Task: estimate the DFT (r2SCAN) result for the (110) surface of PdCd4 in Im-3m (another cut).
Answer: surface energy 0.80 J/m2

Q: What does DFT (r2SCAN) give for Ir3MnDy2 (10-12) in P63/mmc, hexagonal?
A: The surface energy is 1.87 J/m2.

Q: What does DFT (r2SCAN) give for the (210) surface of NbPdGe in Pnma?
A: The surface energy is 1.62 J/m2.

Q: What does DFT (r2SCAN) give for TeSO4 (11-1) in Cc, monoclinic?
A: The surface energy is 0.39 J/m2.

Q: What does DFT (r2SCAN) give for Mo2Zn3O9 (101) in P21/m, monoclinic?
A: The surface energy is 0.44 J/m2.

Task: estimate the r2SCAN+rVV10 result for defect chalcopyrite cadmium indium selenide (110) (remark: may be polar).
Answer: surface energy 0.67 J/m2

Task: estimate the DFT (r2SCAN) result for Ti15HfSr8Ba8O48 (001) in Imm2, orthorhombic (another cut) (remark: may be polar).
Answer: surface energy 1.35 J/m2

Q: What does DFT (r2SCAN) give for Fe4Mn8Y (010) in Cm, monoclinic?
A: The surface energy is 1.81 J/m2.

Q: What does DFT (r2SCAN) give for Cu3AsTe4 (213) in I-42m, tetragonal?
A: The surface energy is 0.34 J/m2.

Q: What does r2SCAN+rVV10 give for InCdAsTe (11-20) in R3m, rhombohedral?
A: The surface energy is 0.49 J/m2.

Q: What does DFT (r2SCAN) give for BiLiSi2O6 (11-1) in C2/c, monoclinic?
A: The surface energy is 0.71 J/m2.

Task: estimate the DFT (r2SCAN) result for Ni3TlSe3 (0001) in R-3, rhombohedral (no spin).
Answer: surface energy 0.18 J/m2